hydrogen-terminated silicon (111) with one Si-H bond per top-layer atom, etch step (*Si)GeH2(OH) + H(g) → *Si• + GeH3(OH)(g) (H• breaking the last Ge-Si back bond, from the Ge side), periodic slab with a lateral area of 1.15 nm²
functional: rev-vdW-DF2//r2SCAN+rVV10
remark: not checked against measurements
adsorption energy before reaction (negative if bound): -0.08 eV
reaction energy (from the separated reactants to the separated products): -0.86 eV
reaction energy (from the separated reactants to the adsorbed products, before desorption): -1.13 eV
desorption energy of the gaseous product: 0.28 eV